Formula	System	Functional	Remark	Result
amorphous HfO2 with 6.7 OH per nm²	reaction Hf(NMe2)4 → HfC8H24N4(H)* (in which the surface's O-H bond parts, with what it took from the surface in brackets; Hf(NMe2)4 = tetrakis(dimethylamido)hafnium) at a full inhibitor layer of HCOOH (bound by HCOOH + OH* → CHO2* + H2O; 6.7 per nm²), less one molecule per cell,, 1.19 nm² cell	ωB97M-V//r2SCAN+rVV10	not checked against measurements; an unconfirmed saddle; one patch of a glass that a learned potential made	transition-state energy (relative to the separated reactants) -0.29 eV; activation barrier (from the adsorbed state) 1.08 eV
clean (110) surface of tungsten	reaction MoCp2H2 → MoH(C5H5)2* + H* (MoCp2H2 = bis(cyclopentadienyl)dihydridomolybdenum) at a full inhibitor layer of butanethiol (bound by BuSH → C4H9S* + ½ H2; 6.1 per nm²), 1.48 nm² cell	r2SCAN+rVV10	not checked against measurements; from a constrained structure, not a true saddle; other bonds change too; the inhibitors move aside, over an unknown barrier	transition-state energy (relative to the separated reactants) 6.84 eV; activation barrier (from the adsorbed state) 7.20 eV; shift of the transition-state energy by the inhibitor (inhibited less uninhibited surface, each at its best site) 11.90 eV
bare Ru(0001)	reaction [C2H3O2]* + HfCp2Me2 → Me* + [C2H3O2]Hf(C5H5)2Me* (HfCp2Me2 = bis(cyclopentadienyl)dimethylhafnium) at a full inhibitor layer of acetic acid (bound by AcOH → C2H3O2* + ½ H2; 7.6 per nm²), 1.57 nm² cell	optB88-vdW//r2SCAN+rVV10	not checked against measurements; from a constrained structure, not a true saddle	transition-state energy (relative to the separated reactants) 4.35 eV; activation barrier (from the adsorbed state) 4.97 eV
bare TiN(100)	reaction MoCl5 → MoCl4* + Cl* at a full inhibitor layer of acetone (bound by acetone → C3H5O* + ½ H2; 3.4 per nm²), 1.78 nm² cell	rev-vdW-DF2//r2SCAN+rVV10	not checked against measurements; from a constrained structure, not a true saddle	transition-state energy (relative to the separated reactants) -2.47 eV; shift of the transition-state energy by the inhibitor (inhibited less uninhibited surface, each at its best site) 2.36 eV
amorphous SiO2 with 4.1 OH per nm²	reaction O-H* + Ru(EtCp)2 → O-Ru(EtCp)* + EtCpH (Ru(EtCp)2 = bis(ethylcyclopentadienyl)ruthenium) at a full inhibitor layer of octylphosphonic acid (bound by OctPO3H2 + OH* → PC8H18O3* + H2O; 4.1 per nm²), less one molecule per cell,, 1.45 nm² cell	ωB97M-V//r2SCAN+rVV10	not checked against measurements; from a constrained structure, not a true saddle; one patch of a glass that a learned potential made; the reference layer relaxed to a lower form; the slab has a lower form	transition-state energy (relative to the separated reactants) 2.73 eV; activation barrier (from the adsorbed state) 3.60 eV